DFT results

r²SCAN+rVV10 with HSE06 band edges predicts that Pm-3m PdCu3(100) on I4mm BaSrTi2O6(110) [perovskite (100)] (remark: this method failed a lab check: a barrier's change between two metals on one substrate) has a φ_Bn of 0.169 eV and a φ_Bp of 3.14 eV.
r²SCAN+rVV10 with HSE06 band edges predicts that CsCl-type PrHg(110)/cubic CdSe(110) (remark: this method failed a lab check: a barrier's change between two metals on one substrate; 4f levels left out) has a φ_Bn of -0.316 eV and a φ_Bp of 1.71 eV.